Computed values

formula  system  functional  remark  result
bare In0.5Ga0.5As(110)  etch step *GaCl2 + HCl(g) → *GaCl2-Cl + H (on 1 As), where Cl is shared with Ga (HCl splitting its H-Cl bond; once the site has reacted with 2 HCl), 1.46 nm² cell  r²SCAN+rVV10  the alloy is an ordered stand-in; the molecule first splits at other atoms; the reference surface relaxed to a lower form; the saddle covers only a later part of the step; the site starts with other ligands than the equation's; charges from the smooth valence density  partial charge (Bader) on the reacting gallium at the transition state 1.06 e; partial charge (Bader) on the reacting arsenic at the transition state -0.26 e; partial charge (Bader) on the reacting chlorine at the transition state -0.65 e; partial charge (Bader) on the reacting hydrogen at the transition state -0.19 e
otherwise clean GaSb(110)  reaction PH2* → PH* + H* (decomposition of an adsorbed fragment; the group's H moves to a surface Sb atom that is three or more bonds from its site, and its P atom bonds to a surface Ga atom that is two bonds from its site) at two bonded surface atoms (Ga-PH2 and Sb-H), 1.58 nm² cell  r²SCAN+rVV10  the surface rearranged as it relaxed  Bader net atomic charge on the reacting Ga atom, transition state 0.50 e; Bader net atomic charge on the reacting Sb atom, transition state -0.14 e; Bader net atomic charge on the reacting P atom, transition state -0.02 e; Bader net atomic charge on the reacting H atom, transition state -0.12 e